At the r²SCAN+rVV10 shifted to the HSE06 gap level, Cs2LiPuCl6 (Fm-3m) shows a refractive index n (λ → ∞) of 1.67, an ion-clamped dielectric constant of 2.78, a refractive index n (λ = 589 nm) of 1.69, a constringence of 54, a threshold energy for direct absorption of 1 per micrometer of 4.01 eV and a computed absorption onset relative to the band gap of 0.40 eV.
At the r²SCAN shifted to the HSE06 gap level, cubic PuPmRb2O6 (Fm-3m) (remark: 4f levels left out) shows a refractive index n (λ → ∞) of 2.14, an ion-clamped dielectric constant of 4.58, a refractive index n (λ = 589 nm) of 2.27, a constringence of 10, a threshold energy for direct absorption of 1 per micrometer of 3.23 eV and a computed absorption onset relative to the band gap of 0.02 eV.